Calculated properties

indium gallium nitride (InGaN₂) in No. 160 | PET-OMat-S (machine-learned potential) | minimum optical phonon frequency ω_min at the Γ point (imaginary modes negative) 65.22 1/cm
Zr₃In intermetallic in No. 194 | PBEsol | minimum optical phonon frequency ω_min at the Γ point (imaginary modes negative) 84.42 1/cm | phonon-limited basal-plane resistivity at 300 K 97.35 micro-ohm cm | phonon-limited resistivity along the c axis at 300 K 38.29 micro-ohm cm | EPC constant λ 0.442 | electronic mean free path at T = 300 K 6.796 nm
NiPtSn₂ intermetallic in No. 164, in the unit cell of NiPtBi₂ | r2SCAN | electronic DOS in a window of about ±0.2 eV centered on the Fermi energy 0.473 states/eV per atom | Fermi velocity averaged over the Fermi surface 8.081 10⁵ m/s
Ga₂SbAs in No. 8 | TPSSh (remark: doubtful: it includes the strain energy of another functional's geometry) | excess enthalpy over a mechanical mixture of P63mc GaAs and P63mc GaSb 32.80 meV atom⁻¹